Simulation summary

crystal, space group, method, remark, "energy of mixing ΔE_mix (reference states: SiO₂ and GeO₂, both in space group P43212) [meV/atom]"
SiGeO₄, C222₁, HSE06 hybrid DFT, doubtful: it includes the strain energy of another functional's geometry, 15.15